formula & symmetry & case & method & remark & result \\
\hline
IrAl$_6$Si$_2$ & P31m & platinum replacing iridium, 1 in 6 & SCAN & doubtful & density of states within about 0.4 eV of the Fermi level 0.255 states/eV per atom \\
ZrTi$_3$V$_6$Ir$_2$ & R3m & - & r2SCAN+SOC & - & density of states within about 0.4 eV of the Fermi level 0.695 states/eV per atom; energy of mixing from Zr2V3Ir and Ti2V3Ir in the R-3m structure 7.103 meV/atom \\
CoSiGe & P4/nmm & - & LDA & - & density of states within about 0.4 eV of the Fermi level 0.466 states/eV per atom \\
Nb$_2$CSSe & - & neutral vacant niobium site (6-fold site) in a sheet, 35-atom cell & r²SCAN & - & density of states within about 0.4 eV of the Fermi level 0.284 states/eV per atom \\
AuAg$_2$Sn & I-4m2 & cadmium replacing gold, 1 in 8 & PBEsol & - & density of states within about 0.4 eV of the Fermi level 0.316 states/eV per atom \\
Hf$_2$Zr$_2$CN$_3$ & P3m1 & bismuth replacing zirconium (next to 6 N), 1 in 8 & r²SCAN & - & density of states within about 0.4 eV of the Fermi level 0.252 states/eV per atom \\
ScCu$_4$In & F-43m & nickel replacing copper, 1 in 16 & PBEsol & - & density of states within about 0.4 eV of the Fermi level 0.386 states/eV per atom \\
Ti6Ga2P & P-62m & In substituting for Ga, 1 in 6 & vdW-DF3-opt2 & - & density of states within about 0.4 eV of the Fermi level 1.002 states/eV per atom \\